DFT results

Compound	Symmetry	System	Method	Remark	Result
(101)-oriented α-cristobalite SiO<sub>2</sub> with 4.9 single surface silanol groups per square nanometer	-	etch step (*O)SiF3 + HF(g) + NH3(g) → *OH + NH3(g) + SiF4(g) (HF breaking the last Si-O back bond, with NH3 as the proton's relay), 1.63 nm² cell	r2SCAN+rVV10	this method missed its lab check on barriers; a barrierless path may exist; a higher saddle may lie on the way; a lower path may exist; the saddle covers only a later part of the step	ΔE<sub>TS</sub> vs. isolated reactants -1.16 eV
NiAl	Pm-3m	Ir migration by the vacancy mechanism, on Ni's site, paired with a vacancy of Ni	r²SCAN	this method missed its lab check	diffusion activation energy at constant vacancy concentration 3.48 eV
ZrO<sub>2</sub> in the polar orthorhombic Pca2_1 structure with S substituted on 1.56% of the anion sites	-	stress-free, Zr32O63S cell, uniform polarization reversal with the polar and spacer layers swapping roles	LDA	not checked against measurements	energy offset of the reversed-polarization state from the starting state, without dopant migration 23.6 meV per formula unit; half the switched polarization along c 56.2 μC/cm²
Ga-Zn-O in the amorphous phase (Ga:Zn at. ratio 1:1)	-	Zn atom (bonded to 4 O; 3.99 Å from the defect) at an O vacancy (charge 0; the missing O was bonded to 2 Ga and 1 Zn; nearest metals Ga at 1.6 Å, Zn at 1.7 Å, Ga at 2.8 Å, Zn at 3.0 Å and Ga at 3.2 Å)	r²SCAN	such values missed their lab check; a learned potential made the glass	⁶⁷Zn quadrupolar coupling constant C_Q 35.5 MHz; quadrupolar asymmetry 0.03
H interstitial in amorphous In-Ge-O (In:Ge = 5:1)	-	-	HSE06 (relaxed in HSE06)	a learned potential made the glass; not checked against measurements; the RPA puts such levels lower in energy	site-to-site spread (1σ) in the (+1/-1) defect level with only the hydride included in charge state -1 0.18 eV
shorted metal-ferroelectric-metal structure of Pca2_1 Hf<sub>0.5</sub>Zr<sub>0.5</sub>O<sub>2</sub>(001) with Mo(110) as top and bottom electrodes	-	8 cation planes thick, ordered alloy, bcc Mo strained to fit the film, abrupt single-domain model, polarization counted from cubic fluorite, with W in place of the metal of the electrode's first plane at its top interface	LDA on r2SCAN+rVV10 geometries	not checked against measurements	up-minus-down polarization difference in n-type SBH, averaged over both electrodes 0.21 eV; E<sub>up</sub> − E<sub>down</sub> per unit area -0.18 J/m^2
elementary step CH<sub>3</sub>CH(CH<sub>2</sub>)CH<sub>3</sub>* → CH<sub>3</sub>C(CH<sub>2</sub>)CH<sub>3</sub>* + H* at the Al/Ru-terminated (110) surface of RuAl	-	-	harmonic transition-state theory on rev-vdW-DF2	this method missed its lab check on barriers	decadic logarithm of the forward rate coefficient in s⁻¹ at 200 °C 13.0; decadic logarithm of the forward rate coefficient in s⁻¹ at 300 °C 13.0; decadic logarithm of the forward rate coefficient in s⁻¹ at 400 °C 13.1; log10 of the reverse reaction rate per site in s⁻¹ at unit coverages and 300 °C 8.3
SiOₓ (amorphous, x = 1.75, cell formula Si<sub>40</sub>O<sub>70</sub>)	-	one NH3 molecule, at one cell's bottleneck, in a ring of 8 Si and 7 O atoms, centred 2.39 Å from the nearest atom of the undisturbed glass, closest contact H to O 1.98 Å	r2SCAN+rVV10	the glass is a bond-switching model	site-to-site jump distance across the barrier 3.5 angstrom; largest net atomic displacement in the glass network on barrier crossing 0.4 angstrom; single-hop migration barrier from the shallower site (coarser settings) 0.59 eV; ΔE‡ for that one hop from the deeper to the shallower site (coarser settings) 0.90 eV
(100) face of ZnCl<sub>2</sub> in the δ phase	-	ligand transfer Cl* + Zn(C2H5)2 → C2H5* + ZnCl(C2H5), which hands C2H5 to a top Zn atom (originally bonded to 4 Cl), 1.82 nm² cell	rev-vdW-DF2//r2SCAN+rVV10	not checked against measurements	pre-reaction adsorption energy, negative for a bound state -0.45 eV; overall reaction energy, separated reactants to separated products 0.43 eV; ΔE from separated reactants to adsorbed products, prior to desorption 0.20 eV; product desorption energy 0.23 eV; ΔE<sub>r</sub> between separated reactants and separated products, surface in its lowest-lying structure found 0.32 eV
initially pristine α-Al<sub>2</sub>O<sub>3</sub>(1-102) with HBr adsorbed at 4.1 nm⁻²	-	1.22 nm² cell	r2SCAN+rVV10	-	vacuum potential energy step change from the unmodified surface, relative to the deep-slab potential 1.88 eV
the reaction Ru(CO)2* → Ru(CO)* + CO* on Ru/Si-terminated CsCl-type RuSi(110) precovered with 8.2 SiCl per nm²	-	0.97 nm² cell	harmonic transition-state theory on RPBE//rev-vdW-DF2	the layer rearranges into a higher form than its reference, and a lower one may exist; the layer rearranges into a lower form than its reference; the layer has a lower arrangement that the search missed; the barrier may be too high, as the path starts above the reactants' lowest state; the surface itself rearranges; the search may have missed a lower arrangement of the layer; the layer is metastable; no saddle was found on the path	log10 of the reverse reaction rate per site in s⁻¹ at unit coverages and 300 °C -17.5
In-Ga-Zn oxide (amorphous, 1:1:2 metal atomic ratio)	-	O atom (neighbours Ga at 1.96 Å (which has 5 O), Zn at 2.08 Å (5 O), In at 2.15 Å (6 O), In at 2.18 Å (5 O)), defect-free, quenched sample 7, 1 eV broadening, energy scale calibrated to ZnO's measured peak	r2SCAN with a full core hole	such values missed their lab check; a learned potential made the glass	O K-edge absorption onset at a cross section of 0.25 Mb 531.73 eV; O K-edge XAS centroid (528–548 eV) 538.87 eV; oxygen K-edge absorption peak energy (1st of 2 peaks) 533.8 eV; O K-edge absorption peak energy (2nd of 2 peaks) 538.8 eV